Calculated properties

GaOCl [Pmmn] by r2SCAN+rVV10 => mean atomic volume 15.9 Å³ per atom
Mn$_2$Fe$_4$Co$_3$Sn [#160] by PBE => maximum on-site magnetic moment 2.95 μB, saturation magnetisation μ_0M_s 1.80 T, unsigned degree of spin polarisation at E$_F$ 25 %, ferromagnetic stabilization energy relative to the lowest competing magnetic order 72 meV per magnetic atom
Y$_3$Fe$_5$O$_{12}$ [#230], transition: Curie by r2SCAN+U linear response (remark: probably too high) => magnon bandwidth from linear-response theory 104 meV
CrWO$_3$F [#5] by r2SCAN+U => mean atomic volume 11.2 Å³ per atom
Li$_2$SrCaF$_6$ [#8] by an optimally tuned hybrid with spin-orbit coupling => calculated energy band gap 12.59 eV
KCuO$_2$ [#63] by r2SCAN+rVV10 => mass per unit volume 3.34 g/cm³, formation energy with respect to competing phases -66 meV/atom, E$_{coh}$ 3.87 eV atom⁻¹
Co5H [I4/m], transition: Curie by PBE force theorem, mean field => mean-field Curie temperature from the magnetic force theorem 1417 K
ScNbI7 [C2/m] by r2SCAN+rVV10 => net magnetic moment μ 0.00 μB per atom
NaNi(SO4)F [C2/c] by r2SCAN => mean atomic volume 11.3 Å³ per atom
Y$_3$RhTe$_4$ [#9], start: r²SCAN by GW (G0W0 from r2SCAN) => calculated energy band gap 1.00 eV
CsCu$_3$TiS$_4$ [#20] by r2SCAN+rVV10 => mass per unit volume 4.52 g/cm³, formation energy with respect to competing phases 5 meV/atom, E$_{coh}$ 4.37 eV atom⁻¹
Rb2BaMo2O8 [R-3m] by r2SCAN => calculated lowest direct bandgap 5.05 eV